WTeMoO9 (space group P3m1) / PBEsol (remark: doubtful: the cell and its end members may not have kept one structure) / mixing enthalpy with respect to P-3m1 W2MoO9 and P-3m1 Te2MoO9: -25.46 meV/atom